Computed values

Calculations on C28H26N4S4 in P-1 (at 3 GPa) with rVV10 (remark: doubtful: the cell isn't fully relaxed; without LO-TO splitting) yield a top optical phonon of 3052 cm⁻¹.

With PET-OMat-S (machine-learned potential), we obtain for AlCo<sub>3</sub>MoNb<sub>3</sub> in P-6m2 (remark: without LO-TO splitting) a top optical phonon of 334 cm⁻¹.

With DFT (PBEsol), we obtain for Al<sub>5</sub>GaInAs<sub>7</sub> in R3m (remark: without LO-TO splitting) a top optical phonon of 380 cm⁻¹.

Calculations on LiHfIrSn in F-43m with DFT (r2SCAN) (remark: without LO-TO splitting) yield a top optical phonon of 382 cm⁻¹.

Calculations on C12H24MnN6O2S4 in P21/c (at 2 GPa) with MACE-MPA-0+D3(BJ) (machine-learned potential) (remark: without LO-TO splitting) yield a top optical phonon of 3284 cm⁻¹.

Calculations on Al<sub>2</sub>Co<sub>5</sub>Ti<sub>3</sub> in P4/mmm with DFT (PBEsol) (remark: without LO-TO splitting) yield a top optical phonon of 383 cm⁻¹.

With hybrid DFT (HSE06), we obtain for In<sub>6</sub>K in Pm-3m (remark: without LO-TO splitting) a top optical phonon of 242 cm⁻¹.

With DFT (PBEsol), we obtain for ZnNi<sub>2</sub>Sc<sub>3</sub> in P4/mmm (remark: without LO-TO splitting) a top optical phonon of 268 cm⁻¹.

Calculations on Al<sub>5</sub>Ag<sub>3</sub>PtIr in P4mm with MACE-MPA-0 (machine-learned potential) (remark: without LO-TO splitting) yield a top optical phonon of 329 cm⁻¹.

Calculations on MgGa2Se4 in R3m with SevenNet-0 (machine-learned potential) (remark: without LO-TO splitting) yield a top optical phonon of 301 cm⁻¹.

With DFT (r2SCAN), we obtain for VSnO4 in Pmn21 (remark: without LO-TO splitting) a top optical phonon of 760 cm⁻¹.

With r2SCAN+D3(BJ), we obtain for C<sub>4</sub>F<sub>4</sub>S<sub>3</sub> in P-1 (remark: without LO-TO splitting) a top optical phonon of 1531 cm⁻¹.

Calculations on PtB<sub>2</sub>SiO<sub>6</sub> in R-3 with CHGNet 0.3.0 (machine-learned potential) (remark: without LO-TO splitting) yield a top optical phonon of 1048 cm⁻¹.

With PET-MAD-S 1.6 (machine-learned potential), we obtain for Br2Ca2FH in P-4m2 (remark: doubtful: it relaxed to a cell whose proportions differ from the given one's by over 8%; without LO-TO splitting) a top optical phonon of 949 cm⁻¹.

With DFT (PBEsol), we obtain for Ru<sub>2</sub>Co<sub>3</sub>Mo<sub>3</sub> in Pmm2 (remark: without LO-TO splitting) a top optical phonon of 317 cm⁻¹.

Calculations on La<sub>2</sub>Ba<sub>2</sub>O<sub>5</sub> in P4/mmm with SevenNet-0 (machine-learned potential) (remark: without LO-TO splitting) yield a top optical phonon of 552 cm⁻¹.

With MACE-MPA-0 (machine-learned potential), we obtain for Co<sub>9</sub>Cr<sub>2</sub>Ti in P4/mmm (remark: without LO-TO splitting) a top optical phonon of 261 cm⁻¹.

Calculations on Ni<sub>2</sub>Co<sub>9</sub>Fe in P3m1 with EAM (force field) (remark: without LO-TO splitting) yield a top optical phonon of 317 cm⁻¹.

With PET-MAD-S 1.6 (machine-learned potential), we obtain for V2Ga in Cmcm (remark: without LO-TO splitting) a top optical phonon of 315 cm⁻¹.

Calculations on GeSc<sub>2</sub>Se<sub>2</sub>Te<sub>2</sub> in R-3m with DFT (PBEsol) (remark: without LO-TO splitting) yield a top optical phonon of 256 cm⁻¹.

With rev-vdW-DF2, we obtain for ordered W<sub>0.5</sub>Mo<sub>0.5</sub>Te<sub>2</sub> in Amm2 (remark: without LO-TO splitting) a top optical phonon of 274 cm⁻¹.

Calculations on krypton (Kr) in P6<sub>3</sub>/mmc (+2% strain applied along the [1-100] axis) with HSE06+D3 (remark: without LO-TO splitting) yield a top optical phonon of 38 cm⁻¹.

Calculations on CdHf<sub>2</sub>C in Cmcm with PET-OMAD-S (machine-learned potential) (remark: without LO-TO splitting) yield a top optical phonon of 606 cm⁻¹.

With SevenNet-l3i5 (machine-learned potential), we obtain for ordered ZnSn<sub>0.5</sub>Ge<sub>0.5</sub>O<sub>3</sub> in R3 (remark: without LO-TO splitting) a top optical phonon of 657 cm⁻¹.